Calculated properties

(101)-oriented MoSi2-type Au₂Al surface, 9.3 Å film; SevenNet-l3i5 (machine-learned potential); surface energy 0.80 J/m²
(010)-oriented Ga₄N₂PAs surface (Cm), 8.8 Å film; MS-B86bl (remark: doubtful: it includes the strain energy of another functional's geometry); surface energy 0.04 J/m²